Computed values

crystal	space group	method	result
Zn$_{2}$Ti$_{3}$O$_{8}$	C2/m	DFT-HSE06	calculated band gap 3.93 eV
YAgS$_{2}$	P3m1	DFT-r2SCAN	energy spacing of the two uppermost valence bands 0.00 eV
Ba$_{3}$Ta$_{4}$MoO$_{15}$	P4/mbm	r²SCAN+U	volume per atom 13.8 A^3/atom
Ti5Nb2Mo2	C2/m	DFT-r2SCAN	C$_{44}$ 69.9 GPa; C$_{55}$ 55.7 GPa; C$_{66}$ 19.1 GPa; C$_{15}$ -1.8 GPa; C$_{25}$ 8.3 GPa; C$_{35}$ -3.6 GPa